Simulation summary

formula & space group & system & method & remark & result \\
\hline
bare, unpassivated (-111) surface of the monoclinic polymorph of ZrO$_{2}$ & - & C atom (in C3H9Si; bonded to 3 H and Si; one of 3 alike) of reacted SiMe3F (split into C3H9Si (on O) and F (on Zr)), 0.75 nm⁻² coverage & PBEsol ΔSCF on r2SCAN+rVV10 geometries & its lab check passed, but had no case like this; other products may be lower & core-level C 1s binding energy (from the vacuum level of the adsorbate-free surface, calibrated to one measured line) 289.20 eV \\
dissociation of adsorbed cyclo[C(CH$_{2}$CH$_{3}$)(SiCl$_{2}$)CHCHCHCH] into cyclo[C(CH$_{2}$CH$_{3}$)(SiCl)CHCHCHCH]* and Cl* on Co/Si-terminated CoSi$_{2}$(110) & - & - & harmonic transition-state theory on RPBE//rev-vdW-DF2 & - & log10 of the forward rate constant in s⁻¹ (200 °C) 10.9; log10 of the forward rate constant in s⁻¹ (300 °C) 11.3; log10 of the forward rate constant in s⁻¹ (400 °C) 11.6; log10 of the backward rate constant in s⁻¹ (300 °C, per site at unit coverages) 9.3 \\
a shorted capacitor of polar (Pca21) Hf0.5Zr0.5O2 (001) between O-ended IrO2(100) electrodes & - & 8 cation planes thick, ordered alloy, rutile IrO2 strained to fit the film, abrupt single-domain model, polarization counted from cubic fluorite, with 1/2 N added for each outermost cation at its top interface, polarized toward the top interface & RPBE on r2SCAN+rVV10 geometries & the same calculation in HSE06 missed its lab check & electron barrier (interface that the polarization points away from) 3.15 eV; electron barrier (interface that the polarization points toward) 2.42 eV; hole barrier (interface that the polarization points away from) 0.96 eV; hole barrier (interface that the polarization points toward) 1.69 eV \\
a single Mo adatom on Al(111) under 3% of biaxial tension & - & - & r2SCAN+rVV10 & not checked against measurements; functionals disagree on its spin & hopping diffusion barrier in the easiest direction 0.289 eV; barrier for exchange with a surface atom 0.165 eV \\
Mo-site Mn at the commensurate tetragonal MoSi$_{2}$(110)/TiN(111) heterointerface, Ti-terminated on the TiN side & - & Mo replaced by a solute atom 3.5 Å from the interface, coverage one solute per 0.71 nm², 4 and 9 surface cells matched, relative rotation 0.1°, TiN strained 0.9% and 0.6% & DFT (r2SCAN) & not checked against measurements; an idealized interface, with no sites tried inside the TiN & segregation energy from a substitutional site in bulk MoSi2 (negative if bound) -0.17 eV \\
H$_{2}$O on CO/Ir(111) at a precoverage of 7.8 CO/nm² & - & supercell area of 1.03 nm² & r2SCAN+rVV10//rev-vdW-DF2 & the same calculation in rev-vdW-DF2 missed its lab check on clean surfaces; it binds differently on the clean surface & change in adsorption energy from the clean surface (positive if weaker) 0.18 eV \\
HfO$_{2}$ in the orthorhombic Pbcn structure with 3.12% La and 3.12% P substitution on the cation sublattice & - & cell and ions relaxed to zero stress, single Hf$_{30}$LaPO$_{64}$ SQS cell & DFT (r2SCAN) & not checked against measurements & calculated band gap (counting any defect levels) 4.94 eV \\
hydroxyl-terminated α-Al$_{2}$O$_{3}$(0001) (15.3 μ-OH/nm²) & - & band of the bend of OH bonded to two Al (the 3rd highest in wavenumber of 4 such; 4 modes per cell) at the reacting site after the step O-H* + MoCl5 → O-MoCl4* + HCl, 1.4 nm² surface cell & DFT (PBEsol) & not checked against measurements; the product may have lower forms & infrared intensity (per cell, field normal to the surface) 83 km/mol \\
the aqueous cleavage of the Si-O bond of Si(OSiH3)(CH3)2-OSiH3 (a cluster model of a low-k organosilicate) by HF2⁻ with NH4⁺ & - & 3 further explicit waters, etchant at 1 mol/L, its parts already together, associative path & ωB97M-V/SMD//B3LYP-D4 & this method missed its lab check & gas-phase electronic part of the Gibbs energy barrier at 25 °C -10.5 kJ/mol; continuum solvation part of the Gibbs energy barrier at 25 °C 23.4 kJ/mol; zero-point part of the Gibbs energy barrier at 25 °C 8.7 kJ/mol; thermal enthalpy part of the Gibbs energy barrier at 25 °C -2.4 kJ/mol; entropic (-TΔS) part of the Gibbs energy barrier at 25 °C 58.5 kJ/mol \\
F⁻/NH$_{4}$⁺ attack on the Si–N bond of Si(OSiH$_{3}$)$_{2}$(NH$_{2}$)–NHSiH$_{3}$ (SiON cluster model) in water & - & 3 more waters included explicitly, 1 mol dm⁻³ etchant with its components already associated, proceeds associatively & PBE0-D3(BJ)/SMD//B3LYP-D4 & this method missed its lab check & Gibbs energy of the third intermediate relative to the separated reactants (adduct, 25 °C) 32.6 kJ/mol; Gibbs energy of the fourth transition state relative to the separated reactants (H transfer, 25 °C) 34.2 kJ/mol; Gibbs energy of the fourth intermediate relative to the separated reactants (adduct, 25 °C) 28.1 kJ/mol; Gibbs energy of the fifth transition state relative to the separated reactants (H transfer, 25 °C) 25.6 kJ/mol; Gibbs energy of the fifth intermediate relative to the separated reactants (adduct, 25 °C) -0.1 kJ/mol; Gibbs energy of the sixth transition state relative to the separated reactants (Si-N breaks, 25 °C) 15.7 kJ/mol \\
gas-phase abstraction MoH2(EtCp)2 + NH2 → MoH(EtCp)2 + NH3 & - & - & PBE0-D3(BJ)//ωB97X-D3(BJ) & the same calculation in ωB97M-V missed its lab check on activation energies & activation enthalpy at 298 K (from separated reactants, doublet path) -15.7 kJ/mol \\
α-cristobalite SiO$_{2}$ (101) with silanol number α$_{OH}$ = 4.9 nm⁻² (single silanols) & - & surface O atom (bonded to Si, and to Ru of the adsorbate; 0.3 Å below the adsorbate-free surface's top heavy atom) beside the adsorbed product of the step O-Ru(C5H5)* + H2O + H2O → O-Ru(OH)* + CpH + H2O (earlier: RuCp2 binds at O-H and loses Cp as CpH), 0.61 nm⁻² coverage & PBEsol ΔSCF on r2SCAN+rVV10 geometries & its lab check passed, but had no case like this; the product may have lower forms & core-level O 1s binding energy (from the vacuum level of the adsorbate-free surface, calibrated to one measured line) 536.55 eV; core-level O 1s binding-energy shift (relative to the substrate's own line) -1.40 eV \\
indium zinc oxide (amorphous, 1 In per 5 Zn) & - & O atom (bonded to 4 Zn; 3.58 Å from the defect) at an O vacancy holding one H (charge -1; as H on metal; the missing O was bonded to 4 Zn; nearest metals Zn at 1.7 Å, Zn at 1.8 Å, Zn at 1.9 Å, Zn at 2.1 Å and Zn at 3.2 Å) & LAK on r2SCAN geometries & such values missed their lab check; a learned potential made the glass; it may ionize in a larger cell; metals trap two of the electrons, and in HSE06 such forms are almost never as stable as charge +1 & quadrupole coupling C_Q of ¹⁷O -1.70 MHz \\
hydroxylated rutile SnO$_{2}$(110) with 4.7 on-top OH and 4.7 bridging OH per square nanometre & - & reaction OH* + tBuOH → OtBu* + H2O (surface group's replacement), 1.29 nm² supercell & ωB97M-V//r2SCAN+rVV10 & not checked against measurements; sensitive to the slab's thickness & reaction energy (from the separated reactants to the separated products) 0.05 eV \\
monoclinic HfO2 & P21/c & Ti on Hf's site next to interstitial N, net spin 0 μB at charge +3 and 1 μB at charge +2, in a metastable form at charge +2 & DFT (r2SCAN) & it has rearranged away from the named sites; such values missed their lab check & relaxation energy (charge +3, from the geometry of charge +2) 0.95 eV; Huang Rhys factor (charge +3, from the geometry of charge +2) 19; effective phonon energy (charge +3, along the +3/+2 configuration coordinate) 43 meV; relaxation energy (charge +2, from the geometry of charge +3) 0.93 eV; Huang Rhys factor (charge +2, from the geometry of charge +3) 20; effective phonon energy (charge +2, along the +3/+2 configuration coordinate) 40 meV \\
amorphous Ga-Zn oxide (Ga:Zn = 5:1) & - & O atom (bonded to 2 Ga and 2 Zn; 3.28 Å from the defect) at an O vacancy holding one H (charge +1; as H on metal; the missing O was bonded to 3 Ga; nearest metals Ga at 1.8 Å, Ga at 2.3 Å, Ga at 3.1 Å, Zn at 3.1 Å and Ga at 3.5 Å) & HSE06 on r2SCAN geometries & such values missed their lab check; a learned potential made the glass & quadrupole coupling C_Q of ¹⁷O -2.50 MHz \\